Task: estimate the EV93 result for ScHOSe (No. 11) (in the LuHOSe lattice).
Answer: directionally averaged hole effective mass (harmonic mean) 0.786 m_0